Simulation summary

We ran DFT-r2SCAN on tetragonal BiPr2O2 [No. 139] and found that its average Pr Bader charge is 2.02 e, its average Bi Bader charge is -1.23 e and its average O Bader charge is -1.40 e. We ran DFT-r2SCAN on CaMg12Zn5 [Immm] and found that its average Ca Bader charge is 1.13 e, its average Mg Bader charge is 0.93 e and its average Zn Bader charge is -2.37 e. When monoclinic Fe2Mn [No. 12] is calculated with DFT-r2SCAN, the average Mn Bader charge is 0.19 e and the average Fe Bader charge is -0.10 e. When monoclinic Ga3Ti4Hf2C3 [No. 15] is calculated with DFT-r2SCAN, the average Hf Bader charge is 1.70 e, the average Ti Bader charge is 1.50 e, the average Ga Bader charge is -1.01 e and the average C Bader charge is -2.13 e. When Cs2KMnCl6 [I4/mmm] is calculated with r²SCAN+U+rVV10, the average Cs Bader charge is 0.88 e, the average K Bader charge is 0.84 e, the average Mn Bader charge is 1.64 e and the average Cl Bader charge is -0.71 e. When triclinic C11H17Br2N3Zn [No. 2] is calculated with r²SCAN+rVV10, the average N Bader charge is -1.24 e, the average H Bader charge is 0.06 e, the average Zn Bader charge is 1.15 e, the average C Bader charge is 0.27 e and the average Br Bader charge is -0.66 e. When rhombohedral Cu5Rh3 [No. 166] is calculated with DFT-r2SCAN, the average Rh Bader charge is -0.26 e and the average Cu Bader charge is 0.16 e. When triclinic VTi2S6 [No. 2] is calculated with r²SCAN+rVV10, the average Ti Bader charge is 1.83 e, the average V Bader charge is 1.60 e and the average S Bader charge is -0.88 e.